α-cristobalite SiO2(101) with 4.9 single silanols per nm², etch step (*O)3Si(NH2) + HF(g) + H2O(g) → (*O)3SiF + H2O(g) + NH3(g) (HF replacing NH2, with H2O as the proton's relay), 1.63 nm² cell / HSE06-D3(BJ)//r2SCAN+rVV10 (remark: not checked against measurements) / energy change on co-adsorbing the two unreacted molecules (negative means bound) -1.31 eV / overall reaction energy (isolated reactants to isolated products) -0.54 eV / energy of the separated products relative to the separated reactants for the best site found -0.64 eV / energy of the adsorbed products relative to the separated reactants -1.79 eV / total desorption energy of the two gaseous products 1.24 eV
gaseous InMeCl2⁻, doublet, anion of: dichloro(methyl)indium / ωB97X-D3(BJ) / interatomic distance d(In-C) 2.200 Å / indium–chlorine distance (centre to ligand) 2.469 Å / angle C-In-Cl 105 deg / bond angle ∠(Cl–In–Cl) 105 deg